When MgNi2F6 [P42/mnm] is calculated with r²SCAN, the average volume per atom is 11.0 Å³/atom.
When Li2NdTl [#225] is calculated with r²SCAN, the compression modulus is 44 GPa.